Computed values

rev-vdW-DF2//r2SCAN+rVV10 predicts that the reaction Zn* + F* + NH3(g) → Zn(NH2)* + HF(g) at a top Zn atom (originally bonded to 4 F and 1 O) on surface-fluorinated wurtzite ZnO(10$\bar{1}$0), θ(F) = 11.9 nm⁻² (1.34 nm² cell) (remark: not checked against measurements; the surface is metastable, as it has a lower form) has a reaction energy of the ligand's uptake of -0.13 eV.
rev-vdW-DF2//r2SCAN+rVV10 predicts that the reaction Ga* + F* + Hhfac(g) → Ga(hfac)* + HF(g) at a top Ga atom (originally bonded to 5 F) on fivefold site of GaF$_3$(01$\bar{1}$2) (2.01 nm² cell) (remark: not checked against measurements) has a reaction energy of the ligand's uptake of -0.60 eV.
HSE06-D3(BJ)//r2SCAN+rVV10 predicts that the reaction Zr(OCH3)2* + F* + Si(CH3)3(OCH3)(g) → Zr(OCH3)3* + SiF(CH3)3(g) at a top Zr atom (originally bonded to already come out onto the surface, 6.4 Å from its site, and has 6 F) on m-ZrO$_2$($\bar{1}$11) fluorinated to 18.0 F per nm² (in a rebuilt form of the surface, 1.33 nm² cell) (remark: not checked against measurements; includes a rearrangement of the surface; the surface has many rebuilt forms, and lower ones may exist; the surface is metastable, as it has a lower form) has a reaction energy of the ligand's uptake of -0.32 eV.
r2SCAN+rVV10 gives the reaction Mg* + F* + CH3OH(g) → Mg(OCH3)* + HF(g) at a top Mg atom (originally bonded to 5 F) on (110) surface of MgF$_2$ (1.58 nm² cell) (remark: not checked against measurements) a reaction energy of the ligand's uptake of 0.65 eV.
HSE06-D3(BJ)//r2SCAN+rVV10 gives the reaction Hf* + NMe3(g) → Hf(NMe3)* at a top Hf atom (originally bonded to 4 O and 3 Cl) on chlorinated m-HfO$_2$($\bar{1}$11) with 9.2 Cl/nm² (1.31 nm² cell) (remark: not checked against measurements; includes the strain of a crowded layer; may include a rearrangement of the surface) a reaction energy of the ligand's uptake of -1.21 eV.
ωB97M-V//r2SCAN+rVV10 predicts that the reaction AlH2* + F* + SiH4(g) → AlH3* + SiH3F(g) at a top Al atom (originally bonded to 5 F) on AlF$_3$ (amorphous) (1.39 nm² cell) (remark: not checked against measurements; a state may be metastable; one site of one small amorphous model) has a reaction energy of the ligand's uptake of 1.16 eV.
HSE06-D3(BJ)//r2SCAN+rVV10 predicts that the reaction Mg* + Cl* + HBr(g) → MgBr* + HCl(g) at a top Mg atom (originally bonded to 5 Cl) on (10$\bar{1}$4) surface of MgCl$_2$ (1.56 nm² cell) (remark: not checked against measurements) has a reaction energy of the ligand's uptake of -0.08 eV.
ωB97M-V//r2SCAN+rVV10 gives the reaction Ga(OH)2* + F* + H2O(g) → Ga(OH)3* + HF(g) at a top Ga atom (originally bonded to 3 F and 2 O) on fluorinated β-Ga$_2$O$_3$ (010) surface with an F coverage of 11.6 nm⁻² (1.37 nm² cell) (remark: not checked against measurements; a state may be metastable; the surface is metastable, as it has a lower form) a reaction energy of the ligand's uptake of 0.12 eV.
RPBE//r2SCAN+rVV10 gives the reaction ZrBr2* + F* + HBr(g) → ZrBr3* + HF(g) at a top Zr atom (originally bonded to 6 F) on ($\bar{1}$11)-oriented β-ZrF$_4$ surface (1.80 nm² cell) (remark: not checked against measurements; a state may be metastable) a reaction energy of the ligand's uptake of 0.67 eV.
rev-vdW-DF2//r2SCAN+rVV10 gives the reaction AlCl2* + F* + HCl(g) → AlCl3* + HF(g) at a top Al atom (originally bonded to 3 O and 3 F) on fluorinated α-phase Al$_2$O$_3$(0001) with 15.3 F per square nanometre (1.37 nm² cell) (remark: not checked against measurements; a state may be metastable) a reaction energy of the ligand's uptake of 1.35 eV.
r2SCAN+rVV10 predicts that the reaction Sn* + F* + Hhfac(g) → Sn(hfac)* + HF(g) at a top Sn atom (originally bonded to 5 O and 1 F) on rutile SnO$_2$(110) fluorinated to a coverage of 9.3 F atoms/nm² (1.29 nm² cell) (remark: not checked against measurements; sensitive to the slab's thickness) has a reaction energy of the ligand's uptake of 0.27 eV.
HSE06-D3(BJ)//r2SCAN+rVV10 predicts that the reaction HfH2* + F* + H2(g) → HfH3* + HF(g) at a top Hf atom (originally bonded to 6 F) on (100) surface of HfF$_4$ (1.52 nm² cell) (remark: not checked against measurements) has a reaction energy of the ligand's uptake of 1.97 eV.
ωB97M-V//r2SCAN+rVV10 predicts that the reaction Ni* + CNCH3(g) → Ni(CNCH3)* at a top Ni atom (originally bonded to 5 Cl) on NiCl2(10-14) (1.44 nm² cell) (remark: not checked against measurements) has a reaction energy of the ligand's uptake of -0.99 eV.
HSE06-D3(BJ)//r2SCAN+rVV10 gives the reaction InI* + F* + SiI4(g) → InI2* + SiFI3(g) at a top In atom (originally bonded to 3 O and 3 F) on fluorinated bixbyite In2O3(111), with 3.4 F per nm² (1.78 nm² cell) (remark: not checked against measurements; a state may be metastable) a reaction energy of the ligand's uptake of -1.13 eV.
r2SCAN+rVV10 predicts that the reaction Sc* + F* + SiCl4(g) → ScCl* + SiFCl3(g) at a top Sc atom (originally bonded to 6 F) on ScF$_3$(100) surface at a six-coordinate site (1.62 nm² cell) (remark: not checked against measurements) has a reaction energy of the ligand's uptake of -0.50 eV.
r2SCAN+rVV10 predicts that the reaction HfI* + F* + HI(g) → HfI2* + HF(g) at a top Hf atom (originally bonded to 6 F) on HfF$_4$ (amorphous) (1.39 nm² cell) (remark: not checked against measurements; one site of one small amorphous model) has a reaction energy of the ligand's uptake of 0.45 eV.
RPBE//r2SCAN+rVV10 gives the reaction Zn(NH3)* + NH3(g) → Zn(NH3)2* at a top Zn atom (originally bonded to 5 F) on ZnF2(110) (1.65 nm² cell) (remark: not checked against measurements; a state may be metastable) a reaction energy of the ligand's uptake of -0.26 eV.
r2SCAN+rVV10 predicts that the reaction Ni* + F* + Al(CH3)3(g) → Ni(CH3)* + AlF(CH3)2(g) at a top Ni atom (originally bonded to 5 F) on (110) surface of NiF$_2$ (1.20 nm² cell) (remark: not checked against measurements) has a reaction energy of the ligand's uptake of 0.15 eV.
rev-vdW-DF2//r2SCAN+rVV10 predicts that the reaction Sn* + F* + HNMe2(g) → Sn(NMe2)* + HF(g) at a top Sn atom (originally bonded to 6 F) on SnF4(001) (1.65 nm² cell) (remark: not checked against measurements) has a reaction energy of the ligand's uptake of -0.07 eV.
rev-vdW-DF2//r2SCAN+rVV10 gives the reaction La(NMe2)* + F* + Ga(NMe2)3(g) → La(NMe2)2* + GaF(NMe2)2(g) at a top La atom (originally bonded to 9 F) on (0001) surface of LaF$_3$ (1.33 nm² cell) (remark: not checked against measurements; a state may be metastable) a reaction energy of the ligand's uptake of 1.02 eV.
r2SCAN+rVV10 predicts that the reaction AlCl* + F* + HCl(g) → AlCl2* + HF(g) at a top Al atom (originally bonded to 3 N and 3 F) on AlN(0001), with three F for every four top Al atoms (1.33 nm² cell) (remark: not checked against measurements; the polar slab has an unscreened field) has a reaction energy of the ligand's uptake of -0.06 eV.
HSE06-D3(BJ)//r2SCAN+rVV10 predicts that the reaction Mn* + TMEDA(g) → Mn(TMEDA)* (TMEDA = tetramethylethylenediamine) at a top Mn atom (originally bonded to 5 Cl) on (10$\bar{1}$4) surface of MnCl$_2$ (1.58 nm² cell) (remark: not checked against measurements) has a reaction energy of the ligand's uptake of -1.58 eV.
r2SCAN+rVV10 predicts that the reaction Ga* + F* + CH4(g) → Ga(CH3)* + HF(g) at a top Ga atom (originally bonded to 3 N and 3 F) on GaN(0001), with three F for every four top Ga atoms (1.40 nm² cell) (remark: not checked against measurements; the polar slab has an unscreened field) has a reaction energy of the ligand's uptake of 1.02 eV.
RPBE//r2SCAN+rVV10 gives the reaction Si* + F* + CF3COOH(g) → Si(CF3COO)* + HF(g) at a top Si atom (originally bonded to 3 O and 1 F) on α-cristobalite SiO$_2$(101) with 4.9 × 10¹⁴ F atoms per cm² (1.63 nm² cell) (remark: not checked against measurements) a reaction energy of the ligand's uptake of 0.81 eV.
rev-vdW-DF2//r2SCAN+rVV10 gives the reaction Hf* + F* + SiBr4(g) → HfBr* + SiFBr3(g) at a top Hf atom (originally bonded to 6 F) on HfOF$_2$ (amorphous) (1.39 nm² cell) (remark: not checked against measurements; one site of one small amorphous model) a reaction energy of the ligand's uptake of -0.19 eV.
RPBE//r2SCAN+rVV10 gives the reaction Sr* + F* + Si(CH3)3(OCH3)(g) → Sr(OCH3)* + SiF(CH3)3(g) at a top Sr atom (originally bonded to 7 F) on (111) surface of SrF$_2$ (1.29 nm² cell) (remark: not checked against measurements) a reaction energy of the ligand's uptake of 0.39 eV.
RPBE//r2SCAN+rVV10 gives the reaction Cu* + Htfac(g) → Cu(tfac)* + 0.5 H2(g) (tfac = trifluoroacetylacetonate) at the added Cu atom (originally bonded to 3 Cu) on Cu(111) with a single adatom (1.37 nm² cell) (remark: not checked against measurements) a reaction energy of the ligand's uptake of -0.02 eV.
r2SCAN+rVV10 predicts that the reaction PtCl2(NH3)* + NH3(g) → PtCl2(NH3)2* at the added Pt atom (originally bonded to 3 Pt) on Pt(111) with a single adatom (1.67 nm² cell) (remark: not checked against measurements; a state may be metastable; its electronic state is in doubt; r2SCAN+rVV10's magnetism here may be an artefact) has a reaction energy of the ligand's uptake of -0.81 eV.
HSE06-D3(BJ)//r2SCAN+rVV10 predicts that the reaction Li* + F* + HI(g) → LiI* + HF(g) at a top Li atom (originally bonded to 5 F) on (100) surface of LiF (1.18 nm² cell) (remark: not checked against measurements) has a reaction energy of the ligand's uptake of 0.12 eV.
rev-vdW-DF2//r2SCAN+rVV10 gives the reaction Co* + Cl* + C2H6(g) → Co(C2H5)* + HCl(g) at a top Co atom (originally bonded to 5 Cl) on (10$\bar{1}$4) surface of CoCl$_2$ (1.49 nm² cell) (remark: not checked against measurements; another spin state is close in energy; its electronic state is in doubt) a reaction energy of the ligand's uptake of 1.35 eV.
rev-vdW-DF2//r2SCAN+rVV10 predicts that the reaction Cr(acac)2* + Hacac(g) → Cr(acac)3* + H* (on O) at a top Cr atom (originally bonded to 5 O) on unpassivated Cr$_2$O$_3$(01$\bar{1}$2) surface (1.32 nm² cell) (remark: not checked against measurements; a state may be metastable; crowded by its periodic images) has a reaction energy of the ligand's uptake of -0.99 eV.
RPBE//r2SCAN+rVV10 predicts that the reaction Ti(CH3)2* + F* + Al(CH3)3(g) → Ti(CH3)3* + AlF(CH3)2(g) at a top Ti atom (originally bonded to 4 O and 2 F) on fluorinated anatase TiO$_2$(101) (10.3 F nm⁻²) (1.16 nm² cell) (remark: not checked against measurements; a state may be metastable) has a reaction energy of the ligand's uptake of 1.72 eV.